First-principles data

[r2SCAN] amorphous InGaZnO4, O atom (bonded to 1 Ga and 3 Zn; 3.43 Å from the defect) at an O vacancy (charge +2; the missing O was bonded to 1 Ga and 2 Zn; nearest metals Zn at 2.2 Å, Ga at 2.5 Å, Zn at 2.8 Å, Ga at 3.1 Å and Ga at 3.5 Å) (remark: not checked against measurements; a learned potential made the glass; without the cell's charged background, about 0.2 eV higher per unit of positive charge; with the core hole its sign may differ): initial-state O 1s binding energy relative to the average for oxygen in the defect-free film = 0.56 eV, O 1s binding energy shift in the initial-state approximation, relative to the same atom without the defect = 0.21 eV